Simulation summary

| Compound | System | Functional | Remark | Result |
|---|---|---|---|---|
| gaseous Hf(NMe2)(OH)⁻ | doublet, anion of: (dimethylamido)(hydroxo)hafnium | ωB97X-D3(BJ) | - | ZPE 2.508 eV |
| gaseous AlMe2(SMe) | name: (methanethiolato)dimethylaluminium | ωB97X-D3(BJ) | - | ZPE 3.023 eV |
| gaseous Nb(NtBu)Cl⁻ | quartet, anion of: (tert-butylimido)chloroniobium | ωB97X-D3(BJ) | a ground state's spin is unsure | ZPE 3.443 eV |
| gaseous AsHMe⁻ | singlet, anion of: hydrido(methyl)arsenic | ωB97X-D3(BJ) | - | ZPE 1.157 eV; min. harmonic vib. freq. 204 cm-1; highest ν_harm 3098 cm-1 |
| gaseous GeCl4(PMe3)⁻ | doublet, anion of: tetrachloro(trimethylphosphine)germanium | ωB97X-D3(BJ) | - | ZPE 3.237 eV |
| gaseous Al(GeH3)Cl2 | name: dichloro(germyl)aluminium | ωB97X-D3(BJ) | - | ZPE 0.734 eV; min. harmonic vib. freq. 22 cm-1; highest ν_harm 2186 cm-1 |
| gaseous AlH2(OiPr) | name: dihydrido(isopropoxo)aluminium | ωB97X-D3(BJ) | - | ZPE 3.060 eV |
| gaseous SnH2(iPr)⁺ | singlet, cation of: dihydrido(isopropyl)tin | ωB97X-D3(BJ) | - | ZPE 2.900 eV |